## AlTi(010) surface [Pmma], film thickness 9.7 Å
AM05 results
remark: doubtful: it includes the strain energy of another functional's geometry
surface energy σ: 1.81 J m⁻²